Compound & Symmetry & Functional & Remark & Heat of formation [eV atom⁻¹] & lab value \\
\hline
orthorhombic intermetallic AuCu2Sn & Pmmn, #59 & PBE & - & -0.01 & - \\
Na2O & Pnma & MACE-MPA-0 (machine-learned potential) & - & -1.24 & Na2O (C1 (antifluorite), Fm-3m): formation enthalpy -418 kJ/mol (298 K) \\
tetragonal potassium lanthanum hafnium selenide KLaHf2Se6 & P4/mmm, #123 & WC & doubtful: it includes the strain energy of another functional's geometry & -1.34 & - \\
PdN2 & I41/amd & PBE & - & 1.85 & - \\
trigonal ordered HgSe0.25Te0.75 & P3m1, #156 & PET-OMAD-S (machine-learned potential) & - & -0.14 & - \\
Zr3S & P6322 & RPBE & doubtful: it includes the strain energy of another functional's geometry & -0.72 & - \\
orthorhombic manganese iron silicide Mn5FeSi2 & Amm2, #38 & SevenNet-0 (machine-learned potential) & doubtful: it relaxed to a cell whose proportions differ from the given one's by over 8% & -0.31 & - \\
GaS & Fm-3m & PET-MAD-S 1.6 (machine-learned potential) & doubtful: it includes the strain energy of another functional's geometry & -0.47 & GaS (P63/mmc): formation enthalpy -209.2 kJ/mol (298 K) \\
cubic intermetallic Ag2CoPb & Fm-3m, #225 & PET-OMat-S (machine-learned potential) & not the ground state & 0.48 & - \\
monoclinic ruthenium tantalum telluride RuTaTe4 & P2/m, #10 & rev-vdW-DF2 & - & -0.19 & - \\
AuCoSn2 & P3m1 & r2SCAN & - & -0.03 & - \\
MgCdS2 & R3m & WC & - & -1.04 & - \\